Simulation summary

- Mn4AlC2As (11-20) (P-6m2), 7.3 Å film: MACE-MPA-0 (machine-learned potential) surface formation energy 1.70 J m-2
- Ni9Al2Ga (P4/mmm): r2SCAN volume per atom 11.0 Å³ per atom
- Ca2YAgSe4 (P2/m): PBEsol cell length a 7.067 Å, lattice parameter b 4.112 Å, lattice constant c 7.072 Å
- Cu4InSb (F-43m), neutral Cu-on-In antisite, 24-atom cell, from the pure elements: LDA (remark: doubtful: it includes the strain energy of another functional's geometry) defect formation enthalpy ΔHf 0.47 eV
- FeRh2Ge (I4/mmm): r2SCAN volume per atom 13.5 Å³ per atom
- CsRbPdSe2 (010) (Imm2), 15.2 Å film: PET-OMAD-S (machine-learned potential) surface formation energy 0.36 J m-2
- ScCuSSe (100) (C2/m), 6.2 Å film: r2SCAN+D3(BJ) E_vac − E_VBM 4.79 eV
- Hf2Nb2Zn (101) (I4/mmm), 9.8 Å film: PBEsol work function 3.58 eV